Within GLLB-SC, MgGeN2 in P3m1 (remark: doubtful) is found to have a hole effective mass (harmonic mean over directions) of 0.752 m_e.